molybdenum nitride (Mo₂N₃) [Cm], (010)-oriented surface, t_film = 4.3 Å; HSE06 hybrid DFT; electron affinity: 3.6 eV